First-principles data

formula	case	theory	remark	result
polar o-phase (Pca21) HfO2 (101) film with 8 layers of metal ions and vacuum on both sides	polar axis c, with 3 HCl taken up on each face per 36 Å² cell	r2SCAN+rVV10	not checked against measurements; it may have no barrier to the lower form; only metastable	layer-resolved ECoN, cation layer 7 from the positive (P+) polar surface 6.6; layer-resolved ECoN, cation layer 8 from the positive (P+) polar surface 6.2
polar o-phase (Pca21) ZrO2 (011) film with 12 layers of metal ions and vacuum on both sides	polar axis c, bare	r2SCAN+rVV10	not checked against measurements; it may have no barrier to the lower form; only metastable	layer-resolved ECoN, cation layer 7 from the positive (P+) polar surface 6.4; layer-resolved ECoN, cation layer 8 from the positive (P+) polar surface 6.5; layer-resolved ECoN, cation layer 9 from the positive (P+) polar surface 6.3; layer-resolved ECoN, cation layer 10 from the positive (P+) polar surface 6.5; layer-resolved ECoN, cation layer 11 from the positive (P+) polar surface 6.1; layer-resolved ECoN, cation layer 12 from the positive (P+) polar surface 5.3